DFT results

crystal & case & method & remark & result \\
\hline
C on Si's site near the interface of nitrided SiO2 on the polar faces of 4H-SiC & 0.7 Å into the 4H-SiC from interface 1, the Si face, (0001), of 4H-SiC against nitrided SiO2, at a site bonded to 3 C + 1 N & DFT (r2SCAN) & one site in one model; the same calculation in HSE06 missed its lab check & transition level above valence band of 4H-SiC (+1/0) 0.10 eV \\
Si vacancy near the interface of Al$_{2}$O$_{3}$ on the (0001) face of 4H-SiC & 4H-SiC(0001) Si face against Al$_{2}$O$_{3}$, interface 1, 5.9 Å into the 4H-SiC, 4 C nearest neighbours & DFT (r2SCAN) & one site in one model; the same calculation in HSE06 missed its lab check & transition level above valence band of 4H-SiC (-1/-2) 2.03 eV; transition level above valence band of 4H-SiC (-2/-3) 2.34 eV \\